We ran r2SCAN+rVV10 on Pm-3m ZrRh3(110) on I4/mmm Bi2O2Se(103) (remark: this method failed a lab check: work of separation) and found that its work of separation (WoS) is 2.21 J m⁻².

When an orthorhombic Ag2BaSnSe4(010)/tetragonal Ag2BaGeS4(100) heterostructure is calculated with r2SCAN+rVV10 with HSE06 band edges, the hole barrier from the film into the substrate is 0.59 eV and the electron barrier from the substrate into the film is -0.16 eV.